DFT results

amorphous InGaZnO4 of low density (5.24 g/cm³), Ga atom (bonded to 4 O; 3.28 Å from the defect) at interstitial H (charge -1; as H on metal; nearest metals In at 1.8 Å, Zn at 2.7 Å, Zn at 2.7 Å, Ga at 2.9 Å and Ga at 3.3 Å) | LAK on r2SCAN geometries (remark: such values missed their lab check; a learned potential made the glass; usually not the lowest form at this charge) | ⁷¹Ga QCC (C_Q) 22.7 MHz